Computed values

[revPBE+D3] orthorhombic LiBH4: energy of formation = -0.32 eV per atom [expt.: formation enthalpy = -45.6 kcal/mol (298 K)]